Computed values

With DFT (r2SCAN), we obtain for Y2Zn3Sn [Fmmm] a formation energy of -0.6 eV atom⁻¹.